First-principles data

Calculations on the third transition state in the aqueous cleavage of the Si-H bond of SiH(NH2)2-H (a cluster model of hydrogen-rich nitride or polysilazane) by OH⁻ (3 further explicit waters, etchant at 1 mol/L, associative path; at this point: H transfer) with B3LYP-D4/C-PCM yield a Si–H_LG distance (LG: leaving group) of 3.425 Å and an absolute value of the imaginary frequency of 1267 1/cm.
Calculations on the second transition state in the aqueous cleavage of the Si-H bond of SiH-H on an edge of a ten-atom cage cut from silicon and capped with H, as on a (100) face (a cluster model of silicon) by OH⁻ with N(CH3)4⁺ (3 further explicit waters, etchant at 1 mol/L, its parts already together, associative path; at this point: Si-H breaks) with B3LYP-D4/C-PCM yield a Si–H_LG distance (LG: leaving group) of 2.455 Å and an absolute value of the imaginary frequency of 128 1/cm.
With B3LYP-D4/C-PCM, we obtain for the first intermediate in the aqueous oxidation of the Si-H bond of SiH2(OH)-H by peracetic acid (3 further explicit waters, etchant at 1 mol/L, multistep oxidation; at this point: adduct) a Si–H_LG distance (LG: leaving group) of 1.492 Å.
Calculations on the first intermediate in the aqueous cleavage of the Si-H bond of Si(SiH3)3-H (a cluster model of silicon) by OH⁻ (2 further explicit waters, etchant at 1 mol/L, associative path; at this point: adduct) with B3LYP-D4/C-PCM yield a Si–H_LG distance (LG: leaving group) of 1.498 Å, a new Si–O bond length of 1.847 Å and an angle of the new bond relative to the bond to the leaving group of 92 degrees.
With B3LYP-D4/C-PCM, we obtain for the intermediate in the aqueous cleavage of the Si-H bond of SiH(SiH3)(OH)-H (a cluster model of silicon) by water (3 further explicit waters, in pure water, associative path; at this point: adduct) a Si–H_LG distance (LG: leaving group) of 1.566 Å.
Calculations on the first transition state in the aqueous oxidation of the Si-H bond of SiF3-H by H2SO5 (3 further explicit waters, etchant at 1 mol/L, its parts already together, multistep oxidation; at this point: Si-O forms and H transfer) with B3LYP-D4/C-PCM yield a Si–H_LG distance (LG: leaving group) of 1.460 Å, an absolute value of the imaginary frequency of 322 1/cm, a length of the forming Si–O bond of 1.966 Å and an angle between the forming bond and the leaving-group bond of 86 degrees.
With B3LYP-D4/C-PCM, we obtain for the transition state in the aqueous oxidation of the Si-H bond of SiH(CH3)2-H (a cluster model of hydrogen-rich SiC or SiCO) by H2O2 (3 further explicit waters, etchant at 1 mol/L, one-step oxidation; at this point: Si-O forms, H-O forms, Si-H breaks and O-O breaks) a Si–H_LG distance (LG: leaving group) of 1.549 Å, an absolute value of the imaginary frequency of 554 1/cm, a length of the forming Si–O bond of 1.938 Å and an angle between the forming bond and the leaving-group bond of 62 degrees.
With ωB97X-D3(BJ), we obtain for the gas-phase abstraction SiH(N(CH3)2)3 + Cl → Si(N(CH3)2)3 + HCl a length of the reacting Si–H bond in the first reactant of 1.49 Å, a Mayer bond order (MBO) of the reactive Si–H bond in the first reactant of 0.97 and a Si Hirshfeld charge (first reactant) of 0.41 e.
Calculations on the first transition state in the aqueous cleavage of the Si-H bond of SiH(NH2)2-H (a cluster model of hydrogen-rich nitride or polysilazane) by HF (3 further explicit waters, etchant at 1 mol/L, associative path; at this point: Si-F forms) with B3LYP-D4/C-PCM yield a Si–H_LG distance (LG: leaving group) of 1.468 Å, an absolute value of the imaginary frequency of 68 1/cm, a length of the forming Si–F bond of 2.558 Å and an angle between the forming bond and the leaving-group bond of 72 degrees.